Simulation summary

Compound; System; Functional; Remark; Result
gaseous HfCp(OH); name: (cyclopentadienyl)(hydroxo)hafnium; B2GP-PLYP-D3(BJ)//ωB97X-D3(BJ); -; S–T gap E_triplet − E_singlet (without ZPVE) 0.19 eV
non-crystalline InGaZnO4 formed by cooling at 3 kelvin per picosecond; "O atom (bonded to 1 In, 2 Ga and 1 Zn; 2.66 Å from the defect) at an O vacancy (charge 0; the missing O was bonded to 1 In, 1 Ga and 1 Zn; nearest metals In at 1.7 Å, Zn at 2.0 Å, Ga at 2.1 Å, Zn at 2.8 Å and Ga at 3.1 Å)"; LAK on r2SCAN geometries; "such values missed their lab check; a learned potential made the glass; it may ionize in a larger cell"; NQCC C_Q for ¹⁷O -4.21 MHz
amorphous In2O3; mean spectrum of 8 random O atoms, defect-free, quenched sample 1, 1 eV broadening, energy scale calibrated to ZnO's measured peak; r2SCAN with a full core hole; "such values missed their lab check; a learned potential made the glass"; "E_onset (O K-edge, σ = 0.25 Mb) 531.62 eV; O K-edge XAS intensity-weighted average energy (IWAE, 528–548 eV) 538.10 eV; oxygen K-edge absorption peak energy (1st of 2 peaks) 533.4 eV; photon energy of O K-edge absorption peak 2 of 2 538.0 eV"
Σ5 (210)[001] symmetric tilt grain boundary in rock-salt TaC; -; DFT-r2SCAN; -; "closest C-C approach 3.05 Å; shortest C-Ta contact 2.06 Å; closest Ta-Ta approach 3.06 Å"
amorphous ternary oxide containing indium and gallium in a mole ratio of 1 to 5; "O atom (neighbours Ga at 1.78 Å (which has 3 O), In at 2.09 Å (6 O), In at 2.19 Å (6 O); 3.19 Å from the defect) at an O vacancy holding one H (charge 0; as H on metal; the missing O was bonded to 1 In and 2 Ga; nearest metals In at 1.9 Å, Ga at 2.0 Å, Ga at 2.3 Å, Ga at 3.2 Å and Ga at 3.6 Å)"; DFT-r2SCAN; "not checked against measurements; a learned potential made the glass; this form is never the stable one in HSE06"; "isotropic hyperfine interaction constant of the ¹⁷O nucleus -13.8 MHz; smallest-magnitude principal value of the ¹⁷O hyperfine tensor -4.5 MHz; ¹⁷O hyperfine tensor eigenvalue of second-largest magnitude -4.9 MHz; ¹⁷O hyperfine principal value (largest in magnitude) -32.0 MHz"
3-layer stack of H-MoTe2 in AbA BcB CbC stacking; sites lettered from the bottom, anions in capitals; HSE06-D3(BJ) on r2SCAN+rVV10 geometries; not checked against measurements; "electrostatic potential step Δφ across the slab (vacuum above minus below) -51.6 mV; 2D sheet polarization normal to the plane (positive toward the top) -0.457 pC/m"
Ruddlesden-Popper Sr2TiO4 with 1 Ti replaced by Zr per 4 formula units; stress-free, space group P4/m; r2SCAN+rVV10; not checked against measurements; "effective co-ordination number of zirconium 5.9; max. Zr displacement from ideal site 0.00 Å; average bond length at the Ti sites 1.957 Å; length of the shortest bond to any titanium atom 1.919 Å; effective co-ordination number of titanium 6; max. Ti displacement from ideal site 0.00 Å"
aqueous conversion of [Co(C6H4O2)(OH)(H2O)]⁻ (distorted tetrahedral, quartet, ligand bound by 2 phenolic O) to [Co(C6H5O2)(OH)2(H2O)]⁻ (tetrahedral, quartet, ligand bound by 1 phenolic O, protonated at phenolic O); "balanced by liquid water; ligand, in any protonation state: catecholate"; PBE0-D3(BJ)/SMD//B3LYP-D4 with no outer waters; not checked against measurements; change in standard Gibbs free energy at 25 °C 29.5 kJ mol⁻¹